First-principles data

crystal & space group & method & density of states within about 0.2 eV of the Fermi level [states/eV per atom] & mean Fermi velocity [10⁵ m/s] \\
\hline
CuAs2Se & P3m1 & rVV10 & 0.469 & 4.831 \\